Computed values

PBE predicts that V5B4S4 (Pm) has a V/N of 12 Å³/atom.
r2SCAN+rVV10 predicts that CsCl-type CsBr has a V/N of 39 Å³/atom.
PBE gives orthorhombic MgNiB (Pnma) a V/N of 11 Å³/atom.
r2SCAN+U gives cubic FeAuF₆ (Fm3̄m) a V/N of 16 Å³/atom.